DFT results

Formula & Symmetry & System & Functional & Share of the lattice thermal conductivity that is tunnelling between modes at 300 K by the Boltzmann equation in a learned potential [%] & Share of the heat-carrying phonons' scattering that is by four-phonon collisions at 300 K by the Boltzmann equation in a learned potential [%] & Free path beyond which half of the heat is carried at 300 K by the Boltzmann equation in a learned potential [nm] \\
\hline
half-Heusler ScPdSb & F-43m & temperature: 300 & Boltzmann equation in PET-MAD, on a structure that the potential relaxed and DFT didn't & 1 & 7 & 73.7 \\
Rh$_2$S$_3$ & R-3c & temperature: 300 & Boltzmann equation in PET-MAD, on a structure that the potential relaxed and DFT didn't & 1 & 3 & 92.9 \\
OsSbP & P2/m & temperature: 300 & Boltzmann equation in PET-MAD, on a structure that the potential relaxed and DFT didn't & 1 & 3 & 57.5 \\
CsCuTeO$_3$ & C2/m & temperature: 300 & Boltzmann equation in PET-MAD, on a structure that the potential relaxed and DFT didn't & 21 & 21 & 6.4 \\